First-principles data

[r2SCAN meta-GGA] missing oxygen atom in amorphous In-Ga-Zn oxide with In, Ga and Zn in the atomic ratio 5:1:3, electron chemical potential at the CBM, ½O₂ as the reservoir (remark: a learned potential made the glass; not checked against measurements): std. dev. over samples of E_f at the most stable site, charge +2 = 0.09 eV